formula	space group	system	theory	remark	result
InAl4N5	R3m, rhombohedral	using the InGa4N5 cell parameters	DFT-PBE	-	hole conductivity effective mass (directional harmonic mean) 0.655 m_e
GeSi3O8	C2/m, monoclinic	-	SCAN	-	hole conductivity effective mass (directional harmonic mean) 1.264 m_e
In4GaAl2P7	R3m	at 2 GPa	DFT-PBE	-	hole conductivity effective mass (directional harmonic mean) 0.232 m_e
Mg3Cd3Zn2S8	C2/m, monoclinic	external pressure of 6 GPa	GLLB-SC	-	hole conductivity effective mass (directional harmonic mean) 0.566 m_e
GaSBr	Pmmn, orthorhombic	-	DFT-PBE	-	hole conductivity effective mass (directional harmonic mean) 0.700 m_e
SnSi7C8	R3m, rhombohedral	+1.2% shear, axes [0001] and [1-100]	DFT-PBEsol	-	hole conductivity effective mass (directional harmonic mean) 0.612 m_e; strain energy 0.681 meV per atom; shear stress σs 1.653 GPa
Ba2ZrPbO6	Fm-3m, cubic	biaxially strained by +0.75% in the (111) plane	r2SCAN+rVV10	doubtful	hole conductivity effective mass (directional harmonic mean) 1.294 m_e
W2S3Se	-	2D slab, +4% in-plane biaxial strain	DFT-PBEsol	-	hole conductivity effective mass (directional harmonic mean) 1.508 m_e; strain energy 46.91 meV per atom; average in-plane stress σ2D (+ tensile, − compressive) 6.050 N/m
Sc2In2AlN5	R3m, rhombohedral	-2.25% [0001] uniaxial strain, lateral dimensions fixed	LAK	-	hole conductivity effective mass (directional harmonic mean) 0.671 m_e
matlockite-type SrFCl	-	biaxially strained by -1.2% in the (001) plane	DFT-PBE	-	hole conductivity effective mass (directional harmonic mean) 1.636 m_e; strain energy 1.236 meV per atom; average in-plane stress (tensile positive) -0.813 GPa
ZrTi3O8	Cm, monoclinic	biaxially strained by -3% in the (100) plane	GFN1-xTB (tight binding)	doubtful	hole conductivity effective mass (directional harmonic mean) 3.612 m_e
Sr2CaO3	P-3m1	-	revPBE+D3	-	hole conductivity effective mass (directional harmonic mean) 0.856 m_e; G_VRH 62.74 GPa; modulus of elasticity (Hill average) 153.1 GPa; elastic stiffness constant C11 169.9 GPa; elastic stiffness constant C12 50.07 GPa